DFT results

- K$_{6}$InTe$_{4}$Cl [#186]: r2SCAN and r2SCAN+rVV10 (remark: signs depend on the cell's orientation) Pockels coefficient (r33) -5.38 pm/V, Pockels coefficient (r51) 0.97 pm/V, Pockels coefficient (r13) -0.60 pm/V
- BaSrTeSe [#160]: r2SCAN and r2SCAN+rVV10 (remark: signs depend on the cell's orientation) Pockels coefficient (r51) 0.29 pm/V, Pockels coefficient (r13) 0.27 pm/V, Pockels coefficient (r22) -0.17 pm/V, Pockels coefficient (r33) 0.12 pm/V
- Y$_{2}$VO$_{4}$(PO$_{4}$) [#119]: r²SCAN (remark: signs depend on the cell's orientation) Pockels coefficient (r13) -1.02 pm/V, Pockels coefficient (r51) -0.58 pm/V
- MgZnGeO$_{4}$ [#91]: r²SCAN (remark: signs depend on the cell's orientation) Pockels coefficient (r41) 0.00 pm/V